Calculated properties

[PBE] La2PbTiO6 (R-3), +1.2% biaxial strain in the (0001) plane (remark: doubtful): average electron effective mass = 2.93 mₑ
[PET-OMAD-S (machine-learned potential)] CdHgSeTe (P3m1), -1% uniaxial strain along [0001] (remark: without LO-TO splitting): highest-frequency Γ mode without LO–TO splitting = 161 1/cm